Compound, Symmetry, Case, Method, Remark, Result
In4Al3N4P3, Imm2, -, rev-vdW-DF2, -, formation energy from the elements -0.29 eV atom⁻¹
Pb3SnS4, Cmmm, on the lattice of Pb3SnSe4, r²SCAN, -, "arithmetic mean of the Voigt and Reuss shear moduli 26.32 GPa; VRH-averaged elastic modulus E 63.68 GPa; ν_H 0.209; speed of sound (longitudinal, polycrystalline) 3.393 km/s; polycrystalline transverse sound velocity 2.057 km/s"
Cu5Ag4Ti, P3m1, -, GGA-PBEsol, -, formation energy from the elements 0.10 eV atom⁻¹
La2Ni4AlSi3, P-4m2, -, PET-OMat-S (machine-learned potential), without LO-TO splitting, ω_max(Γ) 312 cm^-1